## ordered ZnSe0.2Te0.8 in Cm, #8
HSE12s results
theoretical widest gap near the Fermi level: 2.255 eV
theoretical gap between filled and empty levels: 2.255 eV